DFT results

With PBE0-D3(BJ), we obtain for the gas-phase reaction Ni(C5Me5)2 → Ni(C5Me5) + C5Me5 a length of the Ni-C bond to the dissociating ligand before dissociation of 2.169 Å, a total Mayer-Wiberg bond order to the leaving ligand of 0.85, a net charge on the dissociating ligand in the undissociated reactant from Bader analysis of -0.40 e and an electronic dissociation energy with fragments kept at their geometries in the reactant of 401 kJ mol⁻¹.

With PBE0-D3(BJ), we obtain for the gas-phase reaction Ni(CO)3(NMe3) → Ni(CO)2(NMe3) + CO a length of the Ni-C bond to the dissociating ligand before dissociation of 1.776 Å, a total Mayer-Wiberg bond order to the leaving ligand of 0.72, a relaxed force constant of the bond that breaks of 251 N/m, a net charge on the dissociating ligand in the undissociated reactant from Bader analysis of -0.21 e and an electronic dissociation energy with fragments kept at their geometries in the reactant of 183 kJ mol⁻¹.

With PBE0-D3(BJ), we obtain for the gas-phase reaction Ni(CO)3(NCMe) → Ni(CO)2(NCMe) + CO (NCMe: acetonitrile) a length of the Ni-C bond to the dissociating ligand before dissociation of 1.787 Å, a total Mayer-Wiberg bond order to the leaving ligand of 0.69, a relaxed force constant of the bond that breaks of 235 N/m, a net charge on the dissociating ligand in the undissociated reactant from Bader analysis of -0.18 e and an electronic dissociation energy with fragments kept at their geometries in the reactant of 172 kJ mol⁻¹.